Relaxed structures from a DFT study of these cases:
- P on C's site with added H near the interface of SiO2 on 4H-SiC(11-20)
- P on C's site near the interface of SiO2 on 4H-SiC(11-20)

They can include metastable forms and reference structures, such as a clean host or a free molecule. Learned potentials proposed many of the starting structures, and made any amorphous part.

A periodic cell (C79H4O57PSi106, charge +1), relaxed in r2SCAN:
247
Lattice="10.6618 0 0 0 10.0772 0 0.455 0.5969 26.1351" pbc="T T T"
C 8.102 2.123 0.514
Si 2.804 0.169 0.611
C 2.823 2.089 0.578
C 6.418 9.529 0.61
Si 8.118 0.222 0.705
Si 4.571 5.199 0.706
C 4.552 7.088 0.652
C 10.052 7.231 0.736
Si 6.343 7.633 0.652
C 1.088 9.525 0.75
Si 1.019 2.644 0.759
Si 6.329 2.734 0.757
C 0.932 4.54 0.767
C 6.336 4.606 0.805
Si 9.921 5.363 0.771
Si 1.177 7.68 0.876
Si 9.02 2.739 2.123
Si 0.125 0.182 2.213
Si 5.448 0.16 2.152
C 5.461 2.047 2.25
Si 3.697 2.679 2.173
C 3.684 4.562 2.23
C 7.27 7.117 2.213
Si 3.719 7.722 2.237
Si 9.046 7.781 2.223
C 3.675 9.626 2.187
C 9.014 9.668 2.221
C 0.118 2.065 2.254
C 9.026 4.629 2.257
Si 1.911 5.172 2.274
Si 7.248 5.233 2.294
C 1.983 7.042 2.362
Si 2.8 0.176 3.734
Si 8.127 0.204 3.747
C 2.793 2.068 3.731
C 8.133 2.097 3.712
C 6.357 9.624 3.718
Si 1.012 2.689 3.782
Si 6.351 2.691 3.771
C 1.016 4.57 3.808
C 6.349 4.581 3.805
Si 4.577 5.207 3.767
Si 9.909 5.221 3.792
C 4.612 7.107 3.763
C 9.914 7.123 3.776
Si 1.034 7.728 3.809
Si 6.379 7.74 3.752
C 1.027 9.618 3.756
Si 0.132 0.176 5.294
Si 5.464 0.175 5.272
C 0.128 2.066 5.318
C 5.463 2.067 5.309
Si 3.685 2.69 5.277
Si 9.016 2.701 5.279
C 3.687 4.58 5.309
C 9.018 4.587 5.323
Si 1.912 5.21 5.324
Si 7.242 5.215 5.323
C 1.921 7.106 5.338
C 7.253 7.112 5.303
Si 3.698 7.731 5.287
Si 9.023 7.742 5.302
C 3.688 9.62 5.283
C 9.013 9.632 5.293
Si 2.798 0.175 6.819
Si 8.126 0.18 6.828
C 2.796 2.069 6.825
C 8.126 2.073 6.832
Si 1.017 2.693 6.849
Si 6.35 2.693 6.844
Si 4.579 5.21 6.839
Si 9.909 5.215 6.849
C 4.585 7.105 6.822
C 9.911 7.112 6.846
Si 6.358 7.734 6.829
C 1.02 9.622 6.843
C 6.35 9.622 6.828
C 1.022 4.581 6.864
C 6.353 4.582 6.862
Si 1.025 7.734 6.851
Si 3.694 7.728 8.335
C 5.462 2.069 8.394
C 10.787 2.071 8.399
Si 3.683 2.692 8.358
Si 9.012 2.695 8.373
C 3.691 4.58 8.386
C 9.019 4.582 8.389
Si 1.914 5.21 8.39
Si 7.245 5.213 8.388
C 1.919 7.108 8.389
C 7.243 7.108 8.379
Si 9.016 7.735 8.37
C 3.686 9.617 8.368
C 9.011 9.623 8.376
Si 5.463 10.251 8.368
Si 10.786 10.256 8.375
C 2.782 2.061 9.886
C 8.125 2.07 9.926
Si 1.012 2.695 9.937
Si 6.349 2.689 9.935
C 1.028 4.58 9.939
C 6.361 4.584 9.941
Si 4.582 5.196 9.921
Si 9.915 5.21 9.913
C 4.585 7.1 9.874
C 9.917 7.104 9.902
Si 1.006 7.733 9.9
Si 6.37 7.734 9.911
C 1.01 9.624 9.924
C 6.348 9.619 9.922
Si 2.778 10.266 9.885
Si 8.129 10.252 9.912
Si 3.586 7.801 11.265
Si 3.662 2.642 11.42
C 3.683 4.515 11.449
C 1.886 7.105 11.443
C 7.316 7.107 11.441
Si 9.083 7.737 11.444
C 3.664 9.646 11.446
C 5.453 2.06 11.489
C 10.787 2.083 11.513
Si 9.017 2.695 11.458
C 9.042 4.582 11.461
Si 1.924 5.201 11.471
Si 7.264 5.2 11.471
C 9.017 9.623 11.455
Si 5.455 10.252 11.454
Si 10.79 10.262 11.469
C 2.742 2.027 12.926
C 8.121 2.048 13.002
Si 6.366 2.65 13.047
C 6.406 4.523 13.035
Si 4.58 4.886 13.041
Si 9.954 5.231 12.979
P 4.618 7.027 12.986
C 9.962 7.113 13.009
Si 1.074 7.742 13.027
Si 6.602 7.824 12.991
C 0.997 9.616 13.021
C 6.336 9.668 13.009
Si 2.746 10.238 13.001
Si 8.126 10.248 12.995
Si 1.026 2.729 13.066
C 1.088 4.625 13.055
Si 3.565 2.515 14.484
Si 8.99 2.739 14.458
C 9.047 4.616 14.496
Si 7.296 5.285 14.518
C 3.714 9.586 14.51
C 9.008 9.554 14.483
Si 10.703 10.243 14.517
C 5.382 2.029 14.588
C 10.731 2.05 14.596
C 3.7 4.409 14.645
Si 1.985 5.295 14.621
C 2.012 7.194 14.606
C 7.316 7.155 14.557
Si 9.072 7.696 14.56
Si 5.476 10.227 14.622
Si 3.749 7.801 14.778
H 8.514 9.936 15.385
H 2.885 1.933 15.657
O 5.499 2.67 15.905
O 0.97 5.003 15.852
O 6.421 5.007 15.866
Si 10.031 5.295 15.945
O 9.776 6.923 15.871
O 4.799 7.266 15.924
O 3.087 9.286 15.907
O 6.225 9.456 15.861
O 0.577 9.552 15.901
O 8.457 2.331 15.969
O 0.343 2.418 16.011
Si 4.993 4.25 16.032
Si 6.355 7.814 16.044
Si 1.643 8.359 16.036
Si 9.684 2.783 16.968
O 9.597 4.407 17.238
O 4.35 4.601 17.448
O 1.548 7.57 17.415
O 7.054 7.476 17.458
O 9.676 2.033 18.359
Si 4.542 4.296 19.023
Si 1.702 7.804 19.016
Si 7.203 8.117 18.96
O 8.619 8.912 19.012
O 5.856 9.004 19.121
O 3.285 8.068 19.187
O 3.958 2.845 19.325
O 6.112 4.327 19.371
O 0.634 8.959 19.4
O 3.777 10.452 19.612
Si 4.412 9.014 19.846
Si 9.315 2.119 19.936
O 3.748 5.376 19.894
O 1.387 6.496 19.915
Si 9.837 9.235 20.054
O 7.761 2.455 20.15
O 7.239 7.08 20.184
Si 3.299 1.734 20.264
O 1.701 1.942 20.26
O 9.685 0.683 20.529
O 10.184 3.226 20.72
Si 6.869 3.691 20.66
Si 2.474 5.7 20.833
Si 0.998 2.956 21.309
O 7.746 4.846 21.349
O 1.789 4.362 21.393
O 9.726 8.391 21.411
O 4.593 8.621 21.398
Si 7.196 6.333 21.622
O 5.787 3.235 21.744
O 3.704 1.764 21.823
O 3.031 6.59 22.067
O 5.672 6.347 22.177
Si 4.425 7.358 22.398
Si 4.995 2.196 22.675
O 1.001 2.286 22.79
O 8.13 6.976 22.771
Si 8.992 8.339 22.843
O 5.904 0.914 22.979
O 7.988 9.563 23.139
Si 7.194 0.659 23.92
O 8.078 2.024 23.919
O 4.436 7.909 23.91
O 4.543 2.899 24.043
O 10.04 3.776 24.042
O 10.146 8.275 23.977
Si 0.855 3.129 24.161
O 2.224 4.016 24.331
O 7.589 4.562 24.429
Si 8.642 3.305 24.735
Si 3.638 3.672 25.116
Si 3.969 8.363 25.374
Si 10.308 8.988 25.407
O 6.475 10.478 25.379
O 4.315 5.103 25.522
Si 7.768 5.801 25.492
O 7.45 7.426 25.459
O 0.974 9.963 25.524
O 3.875 10.001 25.474
O 9.152 10.121 25.522
O 0.755 2.454 25.635
H 6.012 2.887 25.734
O 9.378 5.659 25.67
O 2.48 7.752 25.695
H 1.915 5.533 26.032

A periodic cell (C79H4O57PSi106, net moment 1 μB), relaxed in r2SCAN:
247
Lattice="10.6618 0 0 0 10.0772 0 0.455 0.5969 26.1351" pbc="T T T"
C 8.108 2.123 0.511
Si 2.816 0.168 0.605
C 2.833 2.088 0.573
C 4.564 7.089 0.638
C 6.428 9.531 0.623
Si 8.13 0.224 0.709
Si 4.581 5.198 0.695
C 10.065 7.231 0.732
Si 6.356 7.635 0.652
C 1.099 9.523 0.742
Si 1.03 2.645 0.76
Si 6.338 2.738 0.754
C 0.946 4.541 0.763
C 6.348 4.61 0.799
Si 9.934 5.363 0.766
Si 1.189 7.679 0.871
Si 9.034 2.741 2.121
Si 0.141 0.184 2.209
Si 5.464 0.162 2.158
C 5.475 2.05 2.245
Si 3.711 2.681 2.169
C 3.7 4.564 2.221
C 7.287 7.12 2.208
Si 3.735 7.724 2.229
Si 9.063 7.783 2.221
C 3.691 9.628 2.177
C 9.031 9.67 2.218
C 0.133 2.068 2.254
C 9.042 4.632 2.251
Si 1.927 5.175 2.27
Si 7.264 5.236 2.29
C 2 7.044 2.354
Si 2.819 0.18 3.727
Si 8.147 0.208 3.746
C 2.812 2.073 3.725
C 8.151 2.101 3.707
Si 6.399 7.745 3.75
C 1.047 9.622 3.747
C 6.377 9.629 3.715
Si 1.03 2.693 3.781
Si 6.369 2.695 3.768
C 1.036 4.575 3.803
C 6.368 4.585 3.798
Si 4.597 5.212 3.762
Si 9.929 5.225 3.788
C 4.631 7.112 3.754
C 9.935 7.127 3.768
Si 1.055 7.732 3.806
Si 0.156 0.182 5.292
Si 5.488 0.181 5.269
C 0.15 2.072 5.314
C 5.486 2.074 5.302
Si 3.707 2.697 5.274
Si 9.039 2.707 5.277
C 3.71 4.587 5.301
C 9.041 4.593 5.316
Si 1.935 5.217 5.322
Si 7.265 5.221 5.319
C 1.944 7.112 5.331
C 7.276 7.117 5.294
Si 3.721 7.738 5.284
Si 9.047 7.747 5.299
C 3.712 9.626 5.267
C 9.037 9.638 5.284
Si 2.827 0.183 6.807
Si 8.155 0.187 6.823
C 2.823 2.078 6.817
C 8.152 2.081 6.824
Si 1.044 2.701 6.849
Si 6.376 2.701 6.84
Si 4.605 5.22 6.837
Si 9.935 5.223 6.846
C 4.611 7.114 6.815
C 9.938 7.12 6.835
Si 6.385 7.742 6.826
C 1.048 9.63 6.831
C 6.38 9.63 6.813
C 1.049 4.589 6.858
C 6.379 4.59 6.853
Si 1.053 7.742 6.852
Si 3.723 7.741 8.341
C 3.719 9.629 8.338
C 0.156 2.08 8.394
C 5.491 2.08 8.383
Si 3.713 2.706 8.356
Si 9.043 2.704 8.372
C 3.72 4.593 8.38
C 9.048 4.592 8.38
Si 1.943 5.221 8.391
Si 7.273 5.223 8.384
C 1.947 7.118 8.385
C 7.272 7.118 8.367
Si 9.047 7.744 8.366
C 9.046 9.632 8.36
Si 0.159 10.264 8.373
Si 5.495 10.261 8.357
C 2.818 2.083 9.878
C 8.159 2.08 9.917
Si 1.046 2.706 9.939
Si 6.382 2.702 9.929
C 1.058 4.592 9.933
C 6.391 4.595 9.93
Si 4.613 5.216 9.924
Si 9.945 5.222 9.911
C 4.618 7.113 9.874
C 9.945 7.115 9.891
Si 1.043 7.745 9.912
Si 6.398 7.745 9.906
C 1.053 9.637 9.909
C 6.39 9.631 9.895
Si 2.821 10.28 9.859
Si 8.17 10.261 9.903
Si 3.642 7.805 11.302
Si 3.703 2.674 11.421
C 1.921 7.118 11.45
C 7.329 7.119 11.431
Si 9.107 7.745 11.438
C 9.076 9.632 11.428
C 3.71 9.661 11.371
Si 5.5 10.265 11.431
C 5.49 2.078 11.474
C 10.823 2.089 11.509
Si 9.054 2.706 11.454
C 3.722 4.556 11.455
C 9.069 4.592 11.45
Si 1.956 5.219 11.473
Si 7.289 5.22 11.465
Si 10.845 10.263 11.469
C 2.783 2.033 12.906
C 6.436 9.682 12.949
Si 2.827 10.236 12.945
C 8.156 2.065 12.99
Si 6.394 2.687 13.033
C 1.119 4.624 13.046
C 6.421 4.568 13.024
Si 9.987 5.233 12.971
C 9.995 7.115 12.982
Si 6.575 7.826 12.978
C 1.064 9.619 13.012
Si 8.194 10.257 12.965
Si 1.069 2.727 13.069
Si 4.599 5.005 13.056
Si 1.117 7.744 13.063
P 4.528 7.184 13.167
C 3.874 9.616 14.307
Si 3.606 2.519 14.465
Si 9.034 2.727 14.454
C 9.073 4.607 14.487
Si 7.322 5.298 14.512
C 7.353 7.162 14.526
Si 9.096 7.701 14.512
C 9.072 9.557 14.453
Si 5.557 10.243 14.532
Si 10.787 10.203 14.543
C 5.421 2.049 14.561
C 10.78 2.025 14.61
C 3.729 4.415 14.631
Si 2.022 5.309 14.618
C 1.977 7.19 14.677
Si 3.59 8.08 15.223
H 8.569 9.934 15.351
H 2.924 1.942 15.641
O 0.99 4.955 15.829
O 9.796 6.912 15.821
O 6.3 9.488 15.796
O 5.536 2.678 15.885
O 6.444 5.013 15.861
Si 10.06 5.282 15.928
O 4.886 7.297 15.924
O 0.609 9.475 15.925
O 8.492 2.323 15.967
O 0.379 2.395 16.03
Si 5.012 4.256 16.012
Si 6.413 7.847 16.003
Si 1.407 8.093 16.269
O 2.903 8.627 16.626
Si 9.717 2.776 16.966
O 9.622 4.402 17.231
O 4.336 4.574 17.43
O 7.13 7.512 17.422
O 0.979 7.285 17.616
O 9.706 2.043 18.374
Si 7.097 8.112 18.939
Si 4.44 4.292 19.012
O 5.634 8.805 19.033
Si 1.413 7.699 19.123
O 8.42 9.049 19.085
O 3.944 2.805 19.322
O 2.999 7.983 19.256
O 5.992 4.418 19.43
O 0.464 8.969 19.466
O 3.67 10.392 19.557
O 3.54 5.333 19.833
Si 4.205 8.91 19.784
Si 9.275 2.165 19.928
O 7.72 2.542 20.049
Si 9.675 9.295 20.096
Si 3.256 1.684 20.233
O 1.17 6.465 20.15
O 7.223 7.087 20.176
O 1.66 1.923 20.267
O 9.576 0.74 20.591
Si 6.81 3.725 20.642
O 10.154 3.234 20.757
Si 2.365 5.66 20.899
Si 0.96 2.909 21.341
O 7.706 4.851 21.353
O 9.597 8.42 21.434
O 4.456 8.581 21.352
O 1.766 4.295 21.491
Si 7.162 6.342 21.61
O 5.776 3.197 21.739
O 3.693 1.705 21.789
O 5.633 6.353 22.146
O 3.006 6.51 22.121
Si 4.373 7.34 22.383
Si 4.963 2.167 22.654
O 0.975 2.217 22.819
O 8.075 6.957 22.798
Si 8.927 8.326 22.882
O 5.868 0.893 22.997
O 7.928 9.539 23.205
Si 7.156 0.665 23.941
O 8.054 2.022 23.919
O 4.429 7.915 23.89
O 4.514 2.885 24.018
O 10.039 3.755 24.042
O 10.117 8.265 23.982
Si 0.849 3.099 24.168
O 2.211 3.996 24.336
O 7.596 4.56 24.428
Si 8.638 3.295 24.733
Si 3.636 3.664 25.107
Si 3.975 8.362 25.361
Si 10.312 8.987 25.406
O 6.462 10.505 25.41
O 4.322 5.094 25.511
Si 7.783 5.802 25.487
O 7.468 7.429 25.461
O 0.983 9.957 25.513
O 3.877 10 25.463
O 9.164 10.127 25.525
O 0.752 2.445 25.651
H 6.017 2.904 25.727
O 9.393 5.66 25.662
O 2.489 7.748 25.689
H 1.927 5.532 26.026

A periodic cell (C79H4O57PSi106, charge +1), relaxed in r2SCAN:
247
Lattice="10.6618 0 0 0 10.0772 0 0.455 0.5969 26.1351" pbc="T T T"
C 8.115 2.134 0.509
Si 2.822 0.18 0.601
C 2.838 2.099 0.576
C 4.57 7.1 0.638
Si 6.362 7.647 0.648
C 6.435 9.543 0.62
Si 8.136 0.236 0.704
Si 4.587 5.208 0.691
C 10.07 7.244 0.731
C 1.105 9.536 0.74
Si 1.036 2.658 0.761
Si 6.345 2.75 0.751
C 0.953 4.554 0.763
C 6.354 4.621 0.797
Si 9.94 5.376 0.762
Si 1.194 7.692 0.87
Si 9.04 2.755 2.116
Si 0.147 0.198 2.204
Si 5.47 0.175 2.151
C 5.481 2.063 2.245
Si 3.718 2.694 2.166
C 3.706 4.577 2.221
C 9.048 4.645 2.25
C 7.293 7.133 2.207
Si 3.741 7.737 2.225
Si 9.069 7.796 2.216
C 3.697 9.641 2.174
C 9.038 9.683 2.215
C 0.139 2.082 2.256
Si 1.934 5.189 2.267
Si 7.27 5.249 2.285
C 2.006 7.058 2.355
Si 2.825 0.195 3.719
Si 8.153 0.223 3.738
C 2.818 2.087 3.726
C 8.157 2.115 3.707
Si 6.405 7.759 3.743
C 1.053 9.636 3.745
C 6.384 9.643 3.711
Si 1.037 2.708 3.778
Si 6.376 2.71 3.762
C 1.042 4.59 3.804
C 6.374 4.599 3.797
Si 4.603 5.226 3.758
Si 9.935 5.24 3.784
C 4.638 7.126 3.752
C 9.941 7.141 3.767
Si 1.061 7.747 3.801
Si 0.162 0.198 5.284
Si 5.494 0.196 5.258
C 0.157 2.088 5.316
C 5.492 2.089 5.301
Si 3.714 2.714 5.269
Si 9.045 2.722 5.271
C 3.716 4.603 5.304
C 9.047 4.608 5.317
Si 1.941 5.232 5.318
Si 7.271 5.236 5.314
C 1.951 7.128 5.331
C 7.283 7.132 5.292
Si 3.727 7.754 5.274
Si 9.053 7.763 5.292
C 3.719 9.642 5.26
C 9.045 9.653 5.281
Si 2.833 0.201 6.791
Si 8.163 0.204 6.812
C 2.828 2.096 6.818
C 8.159 2.097 6.825
Si 1.05 2.718 6.844
Si 6.382 2.717 6.832
Si 4.611 5.237 6.833
Si 9.94 5.239 6.842
C 4.618 7.131 6.811
C 9.945 7.135 6.835
Si 1.058 7.759 6.845
Si 6.392 7.759 6.816
C 1.056 9.648 6.829
C 6.388 9.646 6.806
C 1.054 4.606 6.862
C 6.384 4.606 6.854
Si 5.504 0.202 8.337
Si 3.719 2.729 8.35
Si 3.727 7.76 8.321
C 3.726 9.651 8.323
Si 0.165 0.205 8.362
C 0.162 2.098 8.397
C 5.496 2.097 8.382
Si 9.049 2.72 8.366
C 3.725 4.612 8.388
C 9.052 4.607 8.383
Si 1.946 5.238 8.391
Si 7.278 5.238 8.378
C 1.953 7.136 8.389
C 7.28 7.132 8.364
Si 9.054 7.761 8.357
C 9.055 9.648 8.354
Si 2.824 0.241 9.825
C 2.824 2.123 9.885
C 8.165 2.095 9.918
Si 1.046 2.727 9.938
Si 6.389 2.718 9.918
C 1.059 4.611 9.943
C 6.393 4.609 9.934
Si 4.618 5.231 9.925
Si 9.944 5.238 9.91
C 4.63 7.124 9.863
C 9.949 7.131 9.892
Si 1.044 7.763 9.905
Si 6.409 7.761 9.892
C 6.404 9.646 9.88
C 1.064 9.656 9.904
Si 8.185 10.277 9.889
Si 3.624 7.845 11.223
C 3.715 9.69 11.315
Si 3.71 2.687 11.438
C 7.335 7.123 11.427
Si 9.122 7.758 11.436
C 9.097 9.647 11.421
Si 5.517 10.284 11.395
C 5.491 2.095 11.468
C 10.825 2.097 11.517
Si 9.054 2.723 11.453
C 3.728 4.61 11.499
C 9.066 4.606 11.458
Si 1.948 5.236 11.482
Si 7.284 5.228 11.465
C 1.923 7.134 11.458
Si 0.199 10.274 11.461
C 2.794 1.983 12.922
C 6.49 9.705 12.905
Si 2.846 10.16 12.9
Si 8.22 10.291 12.943
C 8.146 2.099 12.994
Si 6.366 2.686 13.034
C 6.38 4.61 13.042
Si 9.983 5.233 12.98
C 9.998 7.117 12.994
Si 6.637 7.858 12.963
C 1.073 9.61 13.028
Si 1.068 2.711 13.077
C 1.122 4.62 13.061
Si 4.56 5.063 13.124
Si 1.121 7.738 13.081
P 4.52 7.456 13.15
C 4.012 9.17 14.075
C 9.058 9.565 14.44
C 5.373 1.972 14.549
Si 3.587 2.507 14.471
Si 9.026 2.739 14.463
C 9.065 4.617 14.497
Si 7.314 5.294 14.526
C 7.341 7.159 14.539
Si 9.092 7.707 14.52
Si 5.578 10.147 14.466
Si 10.772 10.208 14.544
C 10.77 2.028 14.62
Si 2 5.288 14.65
C 3.718 4.41 14.661
C 1.988 7.166 14.724
H 8.559 9.954 15.336
Si 3.528 8.055 15.405
H 2.905 1.921 15.647
O 9.815 6.927 15.829
O 6.253 9.45 15.792
O 5.507 2.607 15.872
O 0.97 4.937 15.854
O 6.437 4.968 15.868
Si 10.044 5.281 15.95
O 4.852 7.249 15.947
O 0.543 9.464 15.937
O 8.479 2.325 15.969
O 0.363 2.389 16.04
Si 5.014 4.198 16.039
Si 6.398 7.815 16.025
Si 1.324 8.09 16.306
O 2.813 8.732 16.673
Si 9.699 2.77 16.981
O 9.594 4.399 17.241
O 4.336 4.523 17.445
O 7.114 7.483 17.433
O 0.976 7.253 17.643
O 9.692 2.034 18.381
Si 4.439 4.264 19.039
Si 7.092 8.094 18.959
O 5.627 8.787 19.024
O 8.423 9.02 19.075
Si 1.415 7.685 19.157
O 3.005 7.964 19.245
O 3.946 2.777 19.341
O 5.992 4.408 19.437
O 0.463 8.958 19.464
O 3.664 10.369 19.573
O 3.527 5.315 19.833
Si 4.206 8.89 19.797
Si 9.266 2.151 19.942
O 7.712 2.531 20.057
Si 9.672 9.277 20.1
O 1.173 6.457 20.182
O 7.214 7.076 20.195
Si 3.252 1.66 20.256
O 1.656 1.899 20.28
O 9.564 0.721 20.589
Si 6.808 3.716 20.656
O 10.153 3.215 20.764
Si 2.368 5.638 20.921
Si 0.957 2.886 21.355
O 7.712 4.84 21.359
O 9.596 8.398 21.431
O 4.463 8.55 21.355
O 1.764 4.273 21.499
Si 7.168 6.327 21.633
O 5.762 3.197 21.742
O 3.692 1.685 21.808
O 3.017 6.484 22.137
O 5.64 6.332 22.169
Si 4.38 7.319 22.401
Si 4.964 2.159 22.665
O 0.972 2.202 22.833
O 8.084 6.951 22.811
Si 8.934 8.322 22.888
O 5.88 0.892 22.993
O 7.939 9.54 23.2
Si 7.169 0.668 23.939
O 8.061 2.028 23.914
O 4.435 7.915 23.895
O 4.519 2.881 24.027
O 10.046 3.764 24.039
O 10.129 8.272 23.98
Si 0.852 3.1 24.174
O 2.216 3.996 24.335
O 7.601 4.569 24.426
Si 8.643 3.304 24.728
Si 3.641 3.671 25.108
Si 3.981 8.373 25.363
Si 10.319 8.999 25.403
O 6.469 10.512 25.406
O 4.327 5.102 25.51
Si 7.789 5.812 25.483
O 7.475 7.44 25.459
O 0.99 9.969 25.512
O 3.884 10.011 25.46
O 9.169 10.137 25.521
O 0.752 2.455 25.659
H 6.022 2.911 25.727
O 9.399 5.67 25.66
O 2.495 7.758 25.69
H 1.934 5.543 26.025

A periodic cell (C79H4O57PSi106, charge +2, net moment 1 μB), relaxed in r2SCAN:
247
Lattice="10.6618 0 0 0 10.0772 0 0.455 0.5969 26.1351" pbc="T T T"
C 8.107 2.142 0.508
Si 2.833 0.211 0.593
C 2.834 2.116 0.574
C 4.56 7.109 0.633
Si 6.354 7.651 0.646
C 6.434 9.546 0.611
Si 8.131 0.25 0.704
Si 1.029 2.662 0.749
Si 6.335 2.757 0.744
Si 4.579 5.216 0.684
C 10.055 7.244 0.736
C 1.093 9.554 0.714
C 0.943 4.56 0.761
C 6.346 4.629 0.791
Si 9.924 5.367 0.763
Si 1.173 7.66 0.879
Si 5.468 0.183 2.147
Si 9.026 2.752 2.113
Si 0.128 0.194 2.243
C 0.137 2.076 2.25
C 5.475 2.071 2.242
Si 3.711 2.704 2.167
C 3.7 4.589 2.219
C 7.283 7.133 2.207
Si 3.741 7.745 2.222
Si 9.052 7.794 2.231
C 3.688 9.648 2.168
C 9.031 9.682 2.218
C 9.041 4.643 2.251
Si 1.924 5.187 2.268
Si 7.257 5.249 2.284
C 2.002 7.071 2.36
Si 2.827 0.202 3.725
C 2.815 2.093 3.725
C 8.153 2.116 3.707
Si 6.397 7.76 3.748
C 1.051 9.636 3.748
C 6.376 9.644 3.707
Si 8.144 0.227 3.751
Si 1.036 2.709 3.781
Si 6.367 2.714 3.763
C 1.036 4.593 3.803
C 6.368 4.601 3.797
Si 4.596 5.232 3.761
Si 9.926 5.238 3.789
C 4.629 7.13 3.75
C 9.935 7.141 3.768
Si 1.053 7.746 3.817
Si 0.156 0.202 5.3
Si 5.49 0.2 5.266
C 0.153 2.09 5.315
C 5.489 2.091 5.302
Si 3.711 2.718 5.275
Si 9.04 2.725 5.276
C 3.712 4.606 5.304
C 9.041 4.61 5.319
Si 1.938 5.233 5.326
Si 7.264 5.238 5.319
C 1.947 7.128 5.335
C 7.276 7.134 5.293
Si 3.724 7.756 5.281
Si 9.046 7.761 5.302
C 3.715 9.644 5.26
C 9.04 9.653 5.281
Si 2.831 0.204 6.799
Si 8.158 0.205 6.824
C 2.826 2.098 6.82
C 8.156 2.097 6.826
Si 6.379 2.72 6.838
Si 4.607 5.239 6.84
Si 9.936 5.24 6.849
C 4.614 7.133 6.813
C 9.94 7.136 6.837
Si 6.388 7.759 6.824
C 1.053 9.649 6.831
C 6.385 9.646 6.806
Si 1.048 2.721 6.851
C 1.05 4.607 6.864
C 6.38 4.608 6.856
Si 1.055 7.759 6.855
Si 5.501 0.204 8.346
Si 3.724 7.761 8.329
C 3.724 9.652 8.326
Si 0.162 0.207 8.372
C 0.16 2.099 8.398
C 5.494 2.098 8.383
Si 3.717 2.732 8.356
Si 9.047 2.723 8.372
C 3.722 4.614 8.39
C 9.049 4.609 8.386
Si 1.943 5.24 8.398
Si 7.274 5.24 8.385
C 1.95 7.137 8.392
C 7.276 7.133 8.366
Si 9.05 7.761 8.366
C 9.052 9.648 8.356
Si 2.822 0.242 9.833
C 2.822 2.124 9.887
C 8.163 2.096 9.92
Si 1.045 2.729 9.944
Si 6.387 2.721 9.924
C 1.056 4.613 9.946
C 6.39 4.611 9.937
Si 4.615 5.232 9.933
Si 9.942 5.24 9.917
C 4.627 7.125 9.866
C 9.946 7.133 9.895
Si 1.041 7.764 9.913
Si 6.407 7.762 9.9
C 6.403 9.647 9.883
C 1.062 9.658 9.907
Si 8.183 10.278 9.898
Si 3.623 7.846 11.231
C 3.714 9.691 11.318
Si 3.708 2.69 11.444
C 7.333 7.125 11.431
Si 9.12 7.759 11.443
C 9.095 9.648 11.425
Si 5.514 10.285 11.403
C 5.49 2.097 11.471
C 10.825 2.099 11.52
Si 9.053 2.726 11.458
C 3.726 4.612 11.502
C 9.064 4.607 11.461
Si 1.947 5.237 11.489
Si 7.282 5.23 11.472
C 1.921 7.135 11.461
Si 10.859 10.275 11.47
C 2.794 1.983 12.927
C 6.487 9.706 12.909
Si 2.845 10.161 12.907
C 8.144 2.1 12.997
Si 6.364 2.689 13.039
C 6.378 4.612 13.046
Si 9.982 5.235 12.987
C 9.996 7.119 12.998
Si 6.635 7.859 12.97
C 1.071 9.612 13.032
Si 8.218 10.293 12.95
Si 1.067 2.714 13.083
C 1.121 4.622 13.065
Si 4.559 5.066 13.13
Si 1.119 7.739 13.088
P 4.518 7.457 13.157
C 4.01 9.171 14.08
C 9.056 9.567 14.444
Si 3.584 2.509 14.478
Si 9.024 2.742 14.468
C 9.064 4.62 14.502
Si 7.314 5.296 14.532
C 7.34 7.16 14.544
Si 9.091 7.708 14.527
Si 5.577 10.148 14.474
C 5.373 1.974 14.555
C 10.769 2.029 14.625
Si 10.771 10.21 14.551
C 3.716 4.411 14.665
Si 1.999 5.29 14.657
C 1.987 7.168 14.727
H 8.557 9.957 15.341
Si 3.526 8.057 15.414
H 2.903 1.92 15.652
O 9.815 6.929 15.833
O 6.253 9.451 15.798
O 5.505 2.608 15.874
O 0.968 4.937 15.859
O 6.436 4.969 15.872
O 4.851 7.249 15.95
O 0.541 9.466 15.941
O 8.475 2.326 15.971
O 0.359 2.39 16.043
Si 5.013 4.202 16.044
Si 10.043 5.283 15.957
Si 6.396 7.815 16.032
Si 1.322 8.092 16.312
O 2.811 8.734 16.68
Si 9.693 2.772 16.986
O 9.59 4.4 17.245
O 4.333 4.526 17.449
O 7.112 7.483 17.44
O 0.973 7.252 17.647
O 9.682 2.033 18.384
Si 4.436 4.262 19.041
Si 7.091 8.099 18.962
O 5.628 8.797 19.027
O 8.426 9.021 19.077
Si 1.416 7.684 19.159
O 3.009 7.95 19.248
O 3.962 2.767 19.337
O 5.988 4.419 19.445
O 0.47 8.962 19.468
O 3.641 10.361 19.573
O 3.516 5.299 19.843
Si 4.203 8.889 19.793
Si 9.257 2.152 19.944
O 7.703 2.528 20.068
Si 9.676 9.282 20.095
Si 3.246 1.661 20.245
O 1.167 6.461 20.188
O 7.209 7.088 20.206
O 1.653 1.918 20.27
O 9.563 0.723 20.593
Si 6.804 3.722 20.657
O 10.141 3.218 20.768
Si 2.359 5.638 20.925
Si 0.949 2.894 21.347
O 7.709 4.843 21.367
O 9.6 8.404 21.432
O 4.462 8.553 21.355
O 1.747 4.282 21.519
Si 7.165 6.33 21.636
O 3.682 1.688 21.802
O 5.759 3.207 21.752
O 3.014 6.484 22.142
O 5.642 6.338 22.188
Si 4.376 7.321 22.394
Si 4.953 2.163 22.653
O 0.965 2.204 22.829
O 8.085 6.951 22.82
Si 8.932 8.323 22.878
O 5.868 0.892 22.988
O 7.945 9.541 23.218
Si 7.156 0.672 23.925
O 8.055 2.027 23.918
O 4.419 7.923 23.894
O 4.508 2.874 24.027
O 10.04 3.774 24.044
O 10.131 8.273 23.983
Si 0.847 3.11 24.159
O 2.205 4.011 24.339
O 7.592 4.572 24.425
Si 8.635 3.309 24.716
Si 3.636 3.683 25.093
Si 3.974 8.382 25.355
Si 10.287 8.973 25.409
O 6.466 10.511 25.401
O 4.319 5.113 25.505
Si 7.78 5.82 25.472
O 7.474 7.45 25.461
O 3.864 10.022 25.458
O 9.202 10.162 25.53
O 0.754 2.453 25.647
O 0.987 9.979 25.554
H 6.014 2.912 25.72
O 9.391 5.683 25.656
O 2.473 7.785 25.689
H 1.922 5.544 26.019
